DFT results

Calculations on the reaction O-HfCl3* + NH3 → O-HfCl2(NH2)* + HCl (co-reactant's ligand exchange; following O-H* + HfCl4 → O-HfCl3* + HCl; the grafted Hf is bonded to one O and one OH of the surface) on hydroxylated α-cristobalite SiO₂(101) with 4.9 single silanols per nm² (1.63 nm² cell) with HSE06-D3(BJ)//r2SCAN+rVV10 (remark: not checked against measurements) yield an energy of adsorption before reaction, with negative values for bound states of -1.22 eV, a ΔE_rxn from the separated reactants to the separated products of 0.88 eV, an energy of reaction from isolated reactants to isolated products, at the best site identified of 0.83 eV, a reaction energy from separated reactants to adsorbed products, before desorption of 0.52 eV and a desorption energy of the gaseous product of 0.36 eV.